DFT results

Compound	Space group	Case	measured	Functional	Remark	Result
LiSrAs	Pnma	-	-	r2SCAN+rVV10	-	binding energy of a hydrogen-like donor 34.0 meV; orbital radius of a hydrogen-like donor 12.2 Å; static permittivity that screens a point charge 16.9
diniobium pentoxide	#15	-	density 5.29 g/cm³ (B, X-ray); Nb2O5 (phase not stated): cohesive energy 6.85 eV per atom (atomization enthalpy at 298 K, from measured heats, thermochemical cycle)	r2SCAN meta-GGA	-	density 4.51 g/cm³; energy above competing phases 6 meV/atom; cohesive energy 6.75 eV/atom
(001) Zr2In2AgRbF16 surface	#2	-	-	r2SCAN meta-GGA	-	ionization potential 7.72 eV
AuInS2	R-3m	(01-12) surface	-	HSE06, as a correction to r2SCAN	-	ionisation energy by HSE06 6.42 eV; electron affinity by HSE06 4.60 eV
Li3Pr3W2O12	Ia-3d	-	-	r2SCAN meta-GGA	4f levels left out	theoretical band gap 3.70 eV
Rh2Pd5Au6Hg2Cd12	Cmmm	-	-	r2SCAN meta-GGA	-	spin polarisation of the current, negative for the minority spin 0.00 %
Sn2Zr7N6	#164	-	-	r2SCAN meta-GGA	the magnetic order is undecided	magnetic moment 0.04 μB/atom
GeAsS3Cl	#12	-	-	HSE06+D3	-	magnetic moment 0.00 μB/atom
EuMg3B8F32	#12	-	-	r2SCAN+rVV10	-	shear modulus 13 GPa; Young's modulus 31 GPa
BaLaMg4Cu18	P-6m2	-	-	r2SCAN meta-GGA	-	shear modulus 41 GPa; Young's modulus 107 GPa
Ba5Zr4O12	I4/mmm	-	-	GGA-PBEsol	-	magnetic moment 0.00 μB/atom
Al4UC4	#87	-	-	r2SCAN meta-GGA	-	formation energy -0.25 eV/atom
silver selenogallate	#115	-	-	r2SCAN+rVV10	-	magnetic moment 0.00 μB/atom
V2KO5	#59	-	-	GGA-PBEsol	-	volume 14.2 Å³/atom
MgAs2	#98	-	-	r2SCAN+rVV10	-	formation energy -0.41 eV/atom
(11-2) Y4SrSi3O13 surface	#11	-	-	r2SCAN meta-GGA	-	surface energy 1.35 J/m2
PtTlSb	F-43m	-	-	r2SCAN+rVV10	-	formation energy -0.16 eV/atom
NiTe2O5	#60	-	-	r2SCAN+U	-	largest atomic moment 1.72 μB; magnetisation 0.00 T; lead of parallel spins over the best other order -5 meV per magnetic atom
Ta3TiLiN5	#5	-	-	r2SCAN meta-GGA	-	resistivity times mean free path 163.2 10⁻¹⁶ Ω m²; resistivity times mean free path, along the best axis 92.5 10⁻¹⁶ Ω m²; resistivity times mean free path, along the worst axis 419.1 10⁻¹⁶ Ω m²; spin polarisation of the current, negative for the minority spin 0.00 %
Hf3S	#63	interstitial He (He_i)	-	r2SCAN meta-GGA	in a cell of 24 atoms	binding energy of one added He atom -2.75 eV; volume that one added He atom takes up 13.7 Å³
zinc tin diphosphide	#157	S dopant on a P site (SP)	-	a hydrogen-like model (on r2SCAN+rVV10's band mass)	a hydrogen-like estimate	dopant donor level below the conduction-band bottom 0.01 eV; defect's deepest level, from the nearer band edge 0.01 eV
MoB2O6	Pbcm	-	-	r2SCAN+U+rVV10	-	shear modulus 24 GPa; Young's modulus 61 GPa
CuMoO4	C2/m	-	-	r2SCAN+U+rVV10	-	density 4.91 g/cm³; energy above competing phases 61 meV/atom
CuScSi	#62	-	-	r2SCAN meta-GGA	-	magnetic moment 0.00 μB/atom